Simulation summary

the gas-phase dissociative ionization e⁻ + AsHBr2 → AsBr2 + H⁺ + 2 e⁻ by ωB97M-V//ωB97X-D3(BJ) (remark: not checked against measurements) → 0 K thermochemical threshold energy 16.18 eV
the gas-phase dissociation InH2(hmds) → InH(hmds) + H, hmds: bis(trimethylsilyl)amido by PBE0-D3(BJ)//ωB97X-D3(BJ) (remark: not checked against measurements) → D_0 2.83 eV